According to r²SCAN+rVV10, without spin-orbit coupling, averaged at 300 K, over all directions, HgMgSe2 (space group P-4m2) has a mean hole effective mass m_h* of 0.85 m0. According to r²SCAN+U, without spin-orbit coupling, averaged at 300 K, over all directions, Ni16O48Si15Sn (space group P1) has a mean hole effective mass m_h* of 9.43 m0. According to r²SCAN+rVV10, without spin-orbit coupling, averaged at 300 K, over all directions, Ca2O3V (space group P-3m1) has a mean hole effective mass m_h* of 12.16 m0. According to r²SCAN+U+rVV10, without spin-orbit coupling, averaged at 300 K, over all directions, perovskite CrInO3 has a mean hole effective mass m_h* of 3.53 m0. At the r²SCAN+rVV10, averaged at 300 K level, M'-type O4TaY shows a mean hole effective mass m_h* of 2.34 m0. At the r²SCAN+rVV10, averaged at 300 K level, Y3AlO6 (space group Cmc21) shows a mean hole effective mass m_h* of 1.98 m0. According to r²SCAN+rVV10, averaged at 300 K, GeMg2O4 (space group Fd-3m) has a mean hole effective mass m_h* of 2.50 m0. At the r²SCAN+rVV10, without spin-orbit coupling, averaged at 300 K, over all directions level, α-AgS2Sb (space group C2/c) shows a mean hole effective mass m_h* of 1.13 m0. At the r²SCAN, without spin-orbit coupling, averaged at 300 K, over all directions level, Ba2Bi2O5 (space group P21/c) shows a mean hole effective mass m_h* of 1.74 m0. At the r²SCAN+rVV10, without spin-orbit coupling, averaged at 300 K, over all directions level, CuRbTe3Zr (space group P21/m) shows a mean hole effective mass m_h* of 0.47 m0. According to r²SCAN, averaged at 300 K, over all directions, CaCd4O5 (space group P-6m2) has a mean hole effective mass m_h* of 1.34 m0. At the r²SCAN, averaged at 300 K, over all directions level, CsS2Tb (space group P63/mmc) shows a mean hole effective mass m_h* of 1.28 m0.